KLaZr2O6 [Imm2, orthorhombic] was studied in vdW-DF-C09 (remark: doubtful: it includes the strain energy of another functional's geometry), where its energy relative to the Pmma structure equals 40.62 meV/atom.

Within PET-MAD-S 1.6 (machine-learned potential), AuCd [P-6m2, hexagonal] (remark: doubtful: it relaxed to a cell whose proportions differ from the given one's by over 8%) is found to have an energy relative to the Pmma structure of 88.58 meV/atom.

Within DFT (PBE), 6H-SiC (initial symmetry P63mc) is found to have an energy relative to the Pmma structure of -775.3 meV/atom.

ordered Sn0.5Ge0.5 [P6_3mc, hexagonal] was studied in PW91 (remark: doubtful: it includes the strain energy of another functional's geometry), where its energy relative to the Pmma structure equals -13.52 meV/atom.

NbAg [Pm-3m] was studied in rSCAN (remark: doubtful: it includes the strain energy of another functional's geometry), where its energy relative to the Pmma structure equals 273.1 meV/atom.

Within DFT (PBEsol), ordered Si0.5Sn0.5 [P6_3mc, hexagonal] is found to have an energy relative to the Pmma structure of -171.6 meV/atom.